SrSn4Te5 (I4/m), temperature: 600
functional: self-consistent phonons (a learned potential corrected by r2SCAN+rVV10, on DFT's structure as the potential relaxed it when warm)
SCPH lowest static phonon frequency of the superlattice at 600 K with an interatomic potential corrected to the r2SCAN level: 19 cm-1
static-limit frequency of the lowest-lying mode that doubles the unit cell, from SCPH at 600 K with a machine-learned potential corrected to the r2SCAN level: 26 cm-1
static-limit frequency of the softest q = 0 optical phonon at 600 K from SCPH with a machine-learned force field corrected to r²SCAN: 36 cm-1
static frequency of the softest zone-centre optic mode, when that mode is polar, from SCPH at 600 K using an r²SCAN-corrected interatomic potential: 36 cm-1
degree of anharmonicity at 600 K (SCPH, machine-learned potential corrected to r2SCAN+rVV10): 0.48
equilibrium volume at 600 K (SCPH, r2SCAN-corrected MLIP): 34.19 Å3/atom